{"compound": "In2O3 in the amorphous phase", "system": "O atom (bonded to 2 In; to 3 In without the defect; 1.49 Å from the defect) at interstitial H (charge -1; as a hydroxyl; nearest metals In at 2.3 Å, In at 2.7 Å, In at 2.7 Å, In at 2.8 Å and In at 3.1 Å)", "method": "LAK on r2SCAN geometries", "remark": "such values missed their lab check; a learned potential made the glass; it may ionize in a larger cell; metals trap two of the electrons, and in HSE06 such forms are almost never as stable as charge +1; includes a lasting rearrangement of the glass", "¹⁷O quadrupolar coupling constant C_Q [MHz]": -3.88}
{"compound": "CH3CH(CH3)OH* on Mo(110) at an acac precoverage of 2.3 nm⁻²", "system": "1.75 nm² cell, acac: acetylacetonate", "method": "rev-vdW-DF2", "remark": "this method missed its lab check on clean surfaces; the layer has a lower arrangement that the search missed", "energy of adsorption (negative = exothermic) [eV]": -0.62}
{"compound": "gas-phase dissociation Ge(allyl)Cl3 → Ge(allyl)Cl2 + Cl", "method": "CCSD(T)//ωB97X-D3(BJ)", "remark": "not checked against measurements", "D_0 [eV]": 4.00}
{"compound": "RhSi", "space_group": "Pnma", "system": "Ti on Rh's site, rich limits set by the pure elements or spontaneous vacancies, ignoring other compounds", "method": "RPBE on r2SCAN geometries", "remark": "not checked against measurements", "solution energy of Ti under Rh-rich conditions, relative to bulk Ti [eV]": 0.99, "solution energy of Ti under Si-rich conditions, relative to bulk Ti [eV]": -0.59}
{"compound": "oxidation of the In–P bond in the InP cluster model In(OH)2(H2O)-PH2 by H2O2 in aqueous solution", "system": "3 further explicit waters, etchant at 1 mol/L, multistep oxidation", "method": "LC-ωPBE-D3(BJ)/SMD//B3LYP-D4", "remark": "this method missed its lab check; includes the metal's uptake of water; the metal may hold too few waters", "G(TS4) − G(separated reactants) at 25 °C (TS4 involving 2 H transfers) [kJ mol⁻¹]": -308.0, "Gibbs free energy at 25 °C of the fifth transition structure (breaking In–P bond) referenced to the infinitely separated reactants [kJ mol⁻¹]": -294.8}
{"compound": "initially bare (110)-oriented rutile GeO2 after a surface uptake of 8.4 × 10¹⁴ HCl/cm²", "system": "1.07 nm² cell", "method": "r2SCAN+rVV10", "remark": "from a provisional projection; sensitive to the slab's thickness", "mean ICOHP of the intact O–Ge back bonds before modification, for surface O bonded to 1 H of the added atoms [eV]": -7.64, "mean ICOHP per intact O–Ge back bond in the modified surface, surface O carrying 1 added H [eV]": -5.61}
{"compound": "Si–N scission reaction between F⁻ and a water-solvated silicon nitride cluster (SiF3-NHSi(NH2)3)", "system": "3 further explicit waters, etchant at 1 mol/L, associative path", "method": "PBE0-D3(BJ)/SMD//B3LYP-D4", "remark": "this method missed its lab check; the change with temperature is unreliable; ωB97M-V's Si-N barriers are far below those from measured etch rates", "log10 of the Eyring rate constant per bond (s⁻¹) at 80 °C and 1 M etchant": 5.1}
{"compound": "clean (010) surface of β-Ga2O3", "system": "Cl atom (bonded to 2 Ga of the surface) of reacted SiHCl3 (split into Cl2HSi (on Ga and O) and Cl (on Ga)), coverage 0.73 per nm²", "method": "r2SCAN ΔSCF on r2SCAN+rVV10 geometries", "remark": "its lab check passed, but had no case like this; the surface is metastable, as it has a lower form; other products may be lower", "binding energy Eb of the chlorine 2p3/2 level with respect to the vacuum level of the surface without adsorbates (calibrated to one measured line) [eV]": 205.47}
{"compound": "hexagonal La2O3", "space_group": "P-3m1", "system": "nearest-neighbor Si_La–Si_La pair, charge 0, C1 but nearly Cs symmetry, local vibrational mode: the 2nd highest of 6, mainly a stretch of O-Si", "method": "DFT (r2SCAN)", "remark": "its lab check passed, but had no case like this", "harmonic frequency ω [1/cm]": 827, "harmonic frequency with ³⁰Si replacing ²⁸Si at both Si sites of the defect [1/cm]": 820, "harmonic frequency ω with an O atom 1.65 Å away from the defect's Si labeled as ¹⁸O instead of ¹⁶O [1/cm]": 800}
{"compound": "amorphous multicomponent oxide with In, Ga and Zn cations in a mole ratio of 3:2:1", "system": "O atom (bonded to 2 In, 1 Ga and 1 Zn; 3.79 Å from the defect) at interstitial H (charge +1; as a hydroxyl; nearest metals Zn at 2.4 Å, In at 2.5 Å, Zn at 2.5 Å, Ga at 2.6 Å and Zn at 2.7 Å)", "method": "LAK on r2SCAN geometries", "remark": "such values missed their lab check; a learned potential made the glass", "¹⁷O quadrupolar coupling constant C_Q [MHz]": -2.91}
{"compound": "Ir(111) with no preadsorbed species", "system": "band of the antisymmetric deformation of CH3 bonded to C (mixed with the bend of CH bonded to two C and Pt; one mode per cell) at the reacting site after the step Pt(MeCp)Me3 → Pt(MeCp)Me2* + Me*, 1.0 nm² cell", "method": "DFT (PBEsol)", "remark": "not checked against measurements; other bonds also changed, which the equation doesn't show; the product may have lower forms", "IIR per cell (E ⊥ surface) [km/mol]": 0.2}
{"compound": "initially bare monoclinic HfO2(-111), then modified (O replaced by 2 Br: 3.1 per nm²)", "system": "recoil ejection of Hf from the surface, kick along the outward normal to the Hf atom, which has 5 Hf-O and 2 Hf-Br bonds to the surface and lies 2.43 Å below the highest atom, 1.31 nm² cell at 0 K", "method": "DFT (r2SCAN)", "mean length of its Hf–O bonds with the surface prior to the kick [Å]": 2.11, "mean length of its Hf–Br bonds with the surface prior to the kick [Å]": 2.79, "Bader charge on the kicked Hf atom before the kick [e]": 2.56, "avg. Bader charge (bonded Br neighbors, pre-kick) [e]": -0.62, "avg. Bader charge (bonded O neighbors, pre-kick) [e]": -1.29}
{"compound": "Ti substituting for Al at the Σ5 (210)[001] symmetric tilt grain boundary in NiAl with the CsCl structure", "system": "one solute atom per 0.73 nm²", "method": "DFT (PBEsol)", "remark": "not checked against measurements", "segregation energy at the most stable site, relative to a substitutional site in bulk NiAl (negative = favorable segregation) [eV]": -0.56}
{"compound": "amorphous In-Ga oxide (In:Ga = 1:1)", "system": "O atom (bonded to 1 In and 2 Ga at 1.82 to 2.16 Å), defect-free, quenched sample 5", "method": "HSE06 on r2SCAN geometries", "remark": "such values missed their lab check; a learned potential made the glass", "¹⁷O quadrupolar coupling constant C_Q [MHz]": 3.72}
{"compound": "wurtzite GaN", "space_group": "P63mc", "system": "In on Ga's site next to a vacancy of Ga, charge -2, spin 1/2, about Cs symmetry, nucleus: Ga with 4 N at 1.93 to 1.96 Å, 3.02 Å from the atom with the most spin", "method": "PBEsol on HSE06 geometries", "remark": "the isotropic part lacks core polarization", "Fermi contact term for ⁶⁹Ga [MHz]": -7.87, "dipolar hyperfine coupling T(⁶⁹Ga) (A∥ = A_iso + 2T) [MHz]": 0.30}
{"compound": "NH2-covered α-cristobalite SiO2(101) (coverage 4.9 nm⁻²)", "system": "reaction N-H* + GaMe3 → N-GaMe2* + CH4 (first ligand exchange), 1.63 nm² cell", "method": "RPBE//r2SCAN+rVV10", "remark": "not checked against measurements; the surface is metastable, as it has a lower form", "ΔE_ads of the pre-reaction complex (negative when bound) [eV]": -0.23, "reaction energy after byproduct desorption, relative to the separated reactants [eV]": -0.51, "ΔE_rxn (separated reactants → separated products, best site found) [eV]": -0.64, "ΔE (separated reactants → adsorbed products, before desorption) [eV]": -0.38, "volatile by-product desorption energy [eV]": -0.13}